Calculated properties

WSSe (R3m), ultrathin sheet, layer count 3; optB86b-vdW (remark: doubtful); valence band maximum below the vacuum level 5.8 eV
ordered BiSbS₁.₅TeSe₀.₅ (Cm); PET-OMAD-S+D3(BJ) (machine-learned potential); G_Hill 11.26 GPa; Hill Young's modulus EH 30.89 GPa; largest normal-mode wavenumber at the simulation cell's Brillouin-zone center 278.6 cm^-1; ΔH_mix relative to Bi₂Sb₂S₃Te₃ (Cm) and Bi₂Sb₂S₃Se₃ (Cm) -2.978 meV per atom; isotropic Poisson ratio (VRH) 0.372
Ni-Zn-Al compound NiZnAl₂ (P2₁/m); PBE; cell volume per atom 14 A^3/atom
beta′-ZnCu(1 1 0), film thickness 6.3 Å; PBE; average distance from each atom to its closest neighbor 2.551 Å; separation of the film's two opposite outermost atomic planes 4.384 Å; shortest interatomic distance d_min 2.530 Å
ordered Cd₀.₅Hg₀.₅S₀.₅Se₀.₅(112̄0) (R3m), film thickness 8.6 Å; PBE; average distance from each atom to its closest neighbor 2.560 Å; separation of the film's two opposite outermost atomic planes 7.190 Å; shortest interatomic distance d_min 2.510 Å
NbWSe3Te (P3m1); PBEsol (remark: doubtful: the average over energy may be far from the value at the Fermi level itself, and can even change the other way); DOS near EF (about ±0.4 eV) 0.482 states/eV per atom
AuAg3 (R-3m), (11-20) surface, 4.4 Å film; PBE; average distance from each atom to its closest neighbor 2.861 Å; separation of the film's two opposite outermost atomic planes 2.851 Å; shortest interatomic distance d_min 2.826 Å
monoclinic InSe, ultrathin sheet, layer count 3; LDA; cleavage energy Ecl 0.4 J m⁻²
ordered Hf₀.₅Zr₀.₅NbO₄ (Pm), V_O× defect (next to 2 Nb and 1 Zr), relative to the pure elements, supercell of 24 atoms; SevenNet-0 (machine-learned potential); energy of formation 4.3 eV
ordered Zr₀.₅Ti₀.₅PCl (Pmm2), ultrathin sheet, 1L; PBE+D3(BJ); DOS near EF (about ±0.2 eV) 0.141 states/eV per atom
Mn-Fe compound MnFe₂ (P3̄m1), (0001) surface, film thickness 9.5 Å; MEAM (force field); surface energy σ 2.1 J m⁻²
NiAs-type SnCu (P63/mmc), neutral Cu vacancy, 32-atom cell; PBE; DOS near EF (about ±0.4 eV) 0.309 states/eV per atom
potassium zinc phosphide (KZnP) (P6₃/mmc), Znᵢ× defect, 24-atom supercell at -1% equibiaxial strain parallel to (0001), pure elements as reservoirs; PET-OMat-S (machine-learned potential); energy of formation 2.3 eV
Co-Pt-Cu compound CoPtCu (P3m1); PBE; net magnetization 0.7 Bohr magnetons per atom
gadolinium scandium oxide (GdScO₃) (Pnma), (0 0 1) surface, film thickness 10.9 Å; PBEsol; surface energy σ 1.4 J m⁻²
ordered Sn₀.₅Ge₀.₅ (P6₃/mmc); PBE; DOS near EF (about ±0.2 eV) 0.520 states/eV per atom; average electron speed at the Fermi level 9.757 10⁵ m/s
HfZrO4 (Pban), In substituting for Hf, 1 in 4; WC (remark: doubtful: it includes the strain energy of another functional's geometry); ΔE_sub 8.1 eV
Ca-Bi compound CaBi₂ (Cmcm), (0 0 1) surface, film thickness 11.3 Å; PBE; DOS near EF (about ±0.2 eV) 0.607 states/eV per atom
AlB2-type TaB2 (P6/mmm), neutral O interstitial, 24-atom cell; optB88-vdW; DOS near EF (about ±0.4 eV) 0.280 states/eV per atom
AlTi₃C₂ MAX phase, Mo_Ti defect (3-fold site), with 16.7% molybdenum; PBE (remark: doubtful: the average over energy may be far from the value at the Fermi level itself, and can even change the other way); DOS near EF (about ±0.4 eV) 0.330 states/eV per atom
ordered In₀.₂₅Al₀.₇₅As (Cm); HSE06@PBE; theoretical band gap 2.0 eV
Al-Cu compound AlCu (R3̄m), (112̄0) surface, film thickness 8.3 Å; LDA; work function Φ 4.7 eV
Al4Ga2Te3Se3, sheet; LDA (remark: doubtful); CBM depth below vacuum 4.0 eV
ordered Hf₀.₂₅Ti₀.₂₅Zr₀.₅O₂ (C222); r2SCAN; theoretical band gap 3.4 eV